Computed values

Task: estimate the r2SCAN result for a defect pair of carbon incorporated on the oxygen sublattice and barium incorporated on the hafnium sublattice in monoclinic HfO2 (remark: Ba_Hf–C_O(-2) is lower with its parts further apart).
Answer: metastable (2−/3−) level relative to the valence band maximum 4.02 eV

Task: estimate the HSE06 result for hydrogen at an interstitial site in rhombohedral AlLaO3.
Answer: metastable (+/0) level relative to the valence band maximum 5.34 eV, metastable (+/0) level's depth below the conduction band minimum 0.12 eV, metastable (0/−) level relative to the valence band maximum 3.26 eV and metastable (0/−) level's depth below the conduction band minimum 2.21 eV

Q: What does PBE0 give for a defect pair of lanthanum incorporated on the zirconium sublattice and lanthanum incorporated on the zirconium sublattice in zircon (ZrSiO4)?
A: The metastable (−/2−) level relative to the valence band maximum is 1.14 eV.

Q: What does HSE06 give for a defect pair of strontium incorporated on the zirconium sublattice and chlorine incorporated on the oxygen sublattice in m-ZrO2 (remark: Cl_O–Sr_Zr(+2) is lower with its parts further apart)?
A: The metastable (3+/2+) level relative to the valence band maximum is 1.13 eV and the metastable (3+/2+) level's depth below the conduction band minimum is 4.15 eV.

Task: estimate the HSE06 result for a defect pair of hydrogen at an interstitial site and phosphorus incorporated on the germanium sublattice in α-quartz GeO2 (remark: the host may rearrange around P_Ge–H_i(0)).
Answer: metastable (+/0) level relative to the valence band maximum 3.54 eV and metastable (+/0) level's depth below the conduction band minimum 2.01 eV